Computed values

formula & symmetry & case & functional & remark & result \\
\hline
TaMoSSe3 & P3m1 & - & HSE06+D3(BJ) & - & bulk modulus K 66 GPa \\
PbGe$_{3}$Se$_{2}$Te$_{2}$ & Cm, no. 8 & - & r²SCAN & - & volume per atom 28 Å³ per atom \\
PdCuGa2 & P4/mmm & - & PBEsol & without LO-TO splitting & highest Γ-point phonon frequency 204 1/cm \\
Ti$_{6}$AlSn & P4/mmm, no. 123 & - & optB88-vdW & - & volume per atom 17 Å³ per atom \\
CsKWO$_{2}$F$_{4}$ & Cm, no. 8 & under biaxial strain of +3% in the (001) plane & rev-vdW-DF2 & - & calculated E$_{g}$^dir 2.788 eV \\
ordered Nb$_{0.5}$Ta$_{0.5}$B & Pmc2$_{1}$, no. 26 & - & PBEsol & - & elastic Debye temperature θ$_{D}$ 655.1 K \\
Co2MnNiB2 & Fmm2 & +1.5% shear strain between [001] and [100] & r²SCAN & without LO-TO splitting & highest Γ-point phonon frequency 575 1/cm \\
Sn3Ge & P-4m2 & - & r²SCAN & metallic, and in good metals electrons carry most of the heat; the lattice part leaves out scattering by electrons, so may be too high & electron thermal conductivity at 300 K via the Wiedemann–Franz relation (PBEsol including spin–orbit interaction) 32.00 W m-1 K-1; Tr(κ$_{L}$)/3 at 300 K 18.27 W m-1 K-1; 300 K lattice thermal conductivity (LTC) transverse to the c axis 18.37 W m-1 K-1; c-axis κ$_{lat}$ at 300 K 18.07 W m-1 K-1; lattice thermal conductivity (κ$_{xx}$ + κ$_{yy}$ + κ$_{zz}$)/3 at 300 K with one isotope per element 19.30 W m-1 K-1 \\
ordered In$_{0.6}$Ga$_{0.4}$N & R3m, no. 160 & - & r²SCAN & - & lowest q = 0 optical phonon frequency ν$_{opt}$ (minus sign if imaginary) 55.45 1/cm \\
TaFe$_{3}$Ni$_{2}$ & Fmm2, no. 42 & - & SevenNet-l3i5 (machine-learned potential) & doubtful: it relaxed to a cell whose proportions differ from the given one's by over 8% & G$_{VRH}$ 43.90 GPa; E$_{Hill}$ 123.2 GPa; isotropic Poisson ratio (VRH) 0.403; longitudinal acoustic velocity (polycrystalline average) 5.188 km s⁻¹; aggregate shear-wave velocity V$_{S}$ 2.095 km s⁻¹; elastic Debye temperature θ$_{D}$ 301.2 K \\
LuNbO4 & P4/nbm & - & r²SCAN & - & CBM effective mass 3.37 m_e \\
monoclinic silver carbonate & - & strained +0.75% in shear between [001] and [010] & HISS & - & calculated E$_{g}$^dir 3.641 eV; strain energy per atom 0.060 meV/atom; shear stress component 0.181 GPa \\
Fe$_{6}$Pt$_{4}$NiPd & I4/mmm, no. 139 & - & PET-OMat-S (machine-learned potential) & - & volume per atom 14 Å³ per atom \\
Ba$_{2}$Sb & I4/mmm, no. 139 & - & WC & doubtful & density of states N(E) averaged over approximately E$_{F}$ ± 0.4 eV 0.550 states/eV per atom \\
CoTe & P63/mmc & on the lattice of CrTe & HSE06 & - & net magnetic moment μ 1.5 Bohr magnetons per atom \\
BaPdInAl2 & I4mm & - & SevenNet-l3i5 (machine-learned potential) & - & bulk modulus K 55 GPa \\
TiNb$_{3}$C$_{4}$ & Pm$\bar{3}$m, no. 221 & - & rSCAN & - & volume per atom 11 Å³ per atom \\
LuCuO$_{2}$ & P6$_{3}$/mmc, no. 194 & under biaxial strain of -0.5% in the (10$\bar{1}$0) plane & HSE06+BSE & doubtful & binding energy of the first direct exciton 0.836 eV; refractive index at λ = 589 nm from the Bethe–Salpeter equation 2.358 \\
Na5F4Br & I4/m & - & HSE06 & - & E$_{f}$ -2.5 eV/atom \\
AlGa$_{3}$Sb$_{2}$Bi$_{2}$ & Fmm2, no. 42 & - & r²SCAN & - & calculated energy band gap 0.0 eV \\
LaAuGa$_{6}$ & P4/mmm, no. 123 & +2% (100) biaxial strain, out-of-plane dimension fixed & r²SCAN & without LO-TO splitting & highest Γ-point phonon frequency 232 1/cm \\
AlBNP & Pmc21 & +1.5% biaxial strain in the (100) plane & PBEsol & - & volume per atom 12 Å³ per atom \\
LaAuTe$_{2}$ & Pnnm, no. 58 & - & Hartree-Fock & - & calculated E$_{g}$^dir 7.513 eV \\
MgHfIrTl & F$\bar{4}$3m, no. 216 & - & TM & - & volume per atom 18 Å³ per atom \\
SrZn$_{2}$O$_{3}$ & Immm, no. 71 & - & r2SCAN+D4 & - & E$_{f}$ -2.1 eV/atom \\
Sr$_{2}$CuAl & R3m, no. 160 & lattice parameters set to Sr$_{2}$PtAl values & r²SCAN & without LO-TO splitting & highest Γ-point phonon frequency 264 1/cm \\
CsCaLaI$_{6}$ & P312, no. 149 & - & LDA & doubtful: it relaxed to a cell whose proportions differ from the given one's by over 8%; without LO-TO splitting & highest Γ-point phonon frequency 200 1/cm \\
nickel dioxide & P6$_{3}$mc, no. 186 & under biaxial strain of -0.75% in the (0001) plane & HSE06+D3 & doubtful: two programs disagree under rVV10 & lattice parameter c 9.189 Å \\
MgHg3O4 & P-43m & - & MACE-MPA-0 (machine-learned potential) & doubtful: the cell is unstable against strain in DFT & G$_{VRH}$ 13.07 GPa; E$_{Hill}$ 37.42 GPa; C$_{11}$ 100.0 GPa; C$_{12}$ 86.72 GPa; C$_{44}$ 20.51 GPa; isotropic Poisson ratio (VRH) 0.432 \\
ScSnO$_{2}$ & R$\bar{3}$m, no. 166 & - & HSE06 & doubtful: it includes the strain energy of another functional's geometry & E$_{f}$ -2.5 eV/atom \\
TlCu$_{2}$InCl$_{6}$ & R$\bar{3}$, no. 148 & - & r²SCAN & - & mean high-frequency relative permittivity 3.702; zero-frequency electronic refractive index (directional average) 1.924 \\
SrAg$_{6}$F$_{8}$ & R$\bar{3}$, no. 148 & [1$\bar{1}$00] axis strained uniaxially by +3% & PBEsol & - & strain energy per atom 0.584 meV/atom; uniaxial stress σ (positive in tension) 0.404 GPa \\